In experiments on NbO (Pm-3m), the formation enthalpy is -418.2 kJ/mol, or -2.1672 eV/atom (298 K). We ran DFT (r2SCAN) on NbO (space group Pm3̄m) and found that its formation energy is -2.22 eV/atom.
We ran DFT (r2SCAN) on K₃Fe₂ScSe₆O₁₈ (space group P3̄1m) and found that its formation energy is -1.45 eV/atom.